Computed values

According to r2SCAN+rVV10, the reaction O-H* + Ru(EtCp)2 → O-Ru(EtCp)* + EtCpH (Ru(EtCp)2 = bis(ethylcyclopentadienyl)ruthenium) at a full inhibitor layer of 1,3-diisopropylimidazol-2-ylidene (bound by IiPr + H* → C9H17N2*; 0.7 per nm²) on amorphous SiO2 with 4.1 OH per 100 Å² of surface (1.45 nm² surface unit cell) (remark: one patch of a glass that a learned potential made; the slab has a lower form) has a H–C distance between the reacting atoms in the transition state of 1.33 angstrom, a Ru–O distance between the reacting atoms in the transition state of 2.13 angstrom, an O–H distance between the reacting atoms in the transition state of 1.25 angstrom, a reacting Ru-C distance at the transition state, shortest of 5 of 2.27 angstrom and a longest reacting Ru–C distance at the TS (of 5) of 3.10 angstrom.
At the r2SCAN+rVV10 level, the reaction N-H* + Ru(EtCp)2 → N-Ru(EtCp)* + EtCpH (Ru(EtCp)2 = bis(ethylcyclopentadienyl)ruthenium) at a full inhibitor layer of hexafluoroacetylacetone (enol) (bound by Hhfac + NH2* → C5HO2F6* + NH3; 1.7 per nm²) on non-crystalline Si3N4 with 4.3 surface NH2 and 4.3 surface NH per square nanometer (1.16 nm² surface unit cell) (remark: one patch of a glass that a learned potential made; the slab has a lower form) shows a H–C distance between the reacting atoms in the transition state of 1.26 angstrom, a Ru–N distance between the reacting atoms in the transition state of 2.19 angstrom, a N–H distance between the reacting atoms in the transition state of 1.43 angstrom, a reacting Ru-C distance at the transition state, shortest of 5 of 2.15 angstrom and a longest reacting Ru–C distance at the TS (of 5) of 3.01 angstrom.
According to r2SCAN+rVV10, the reaction O-H* + Hf(MeCp)2Me(OMe) → O-Hf(MeCp)2(OMe)* + CH4 (Hf(MeCp)2Me(OMe) = methoxo(methyl)bis(methylcyclopentadienyl)hafnium) at a full inhibitor layer of butanethiol (bound by BuSH + OH* → C4H9S* + H2O; 3.3 per nm²), less one molecule per cell, on amorphous HfO2 with 6.7 OH per 100 Å² of surface (1.19 nm² surface unit cell) (remark: one patch of a glass that a learned potential made) has a H–C distance between the reacting atoms in the transition state of 1.48 angstrom, a Hf–O distance between the reacting atoms in the transition state of 2.14 angstrom, an O–H distance between the reacting atoms in the transition state of 1.13 angstrom and a Hf–C distance between the reacting atoms in the transition state of 2.60 angstrom.
According to r2SCAN+rVV10, the reaction O-H* + GaMe3 → O-GaMe2* + CH4 (GaMe3 = trimethylgallium) at a full inhibitor layer of aniline (bound by aniline + OH* → C6H6N* + H2O; 4.5 per nm²) on amorphous Al2O3 with 7.2 OH per 100 Å² of surface (1.11 nm² surface unit cell) (remark: one patch of a glass that a learned potential made; the slab has a lower form) has a H–C distance between the reacting atoms in the transition state of 1.45 angstrom, a Ga–O distance between the reacting atoms in the transition state of 2.95 angstrom, an O–H distance between the reacting atoms in the transition state of 1.18 angstrom and a Ga–C distance between the reacting atoms in the transition state of 2.13 angstrom.